Computed values

- H-MoTe2 (one layer) over a polar α-In2Se3-prototype Ga2Te3 monolayer, 2×2 on √3×√3 cells, rotated by 30°, the polar layer strained to fit, the polar layer's dipole away from H-MoTe2, which lies on its sixfold side: optB86b-vdW (remark: not checked against measurements; rough, as the gap is nearly or fully closed) electrostatic potential step (vacuum above minus below) -0.609 V